Within SevenNet-0+D3(BJ) (machine-learned potential), Al7GaC2O8 in Cm is found to have a polycrystalline transverse sound velocity of 4.085 km s⁻¹ and a θ_D from the mean sound velocity of 586.0 K. orthorhombic In₂Au₄AsBi in Fmmm (in the In₂Au₄SbBi lattice) was studied in DFT (PBEsol) (remark: without LO-TO splitting), where its highest-frequency Γ mode without LO–TO splitting equals 129 cm-1. rhombohedral bismuth scandium oxide (BiScO₃) in R3̄ was studied in rVV10, where its lowest optical-branch frequency at the BZ center (negative for an imaginary mode) equals 81.60 cm-1. orthorhombic beryllium zinc telluride (BeZnTe₂) in Pmn2₁ was studied in MS0, where its formation energy equals -0.45 eV atom⁻¹. hexagonal Mg₂Ga intermetallic in P6̄2m was studied in TPSS, where its N(E) within ~0.2 eV of E_F equals 0.309 states/eV per atom. Within HSE06+BSE, rhombohedral CaSb₂SnO₆ in R3 is found to have a binding energy E_bind of the lowest momentum-direct exciton of 0.557 eV, an E_opt (first bright exciton) of 3.799 eV and an index of refraction at 589 nm (excitons included) of 2.285. Within DFT (PBEsol), AgAlSiO4 in I-4 (remark: without LO-TO splitting) is found to have a highest-frequency Γ mode without LO–TO splitting of 936 cm-1. Within PET-OMat-S (machine-learned potential), cubic MgZrIrNi intermetallic in F4̄3m is found to have a formation energy of -0.57 eV atom⁻¹.